Simulation summary

rhombohedral Rh<sub>3</sub>InGaS<sub>2</sub> in R-3m
functional: DFT-PBEsol
remark: doubtful: the cell and its end members may not have kept one structure
energy of mixing from Rh3In2S2 and Rh3Ga2S2 in the R-3m structure: 5.862 meV/atom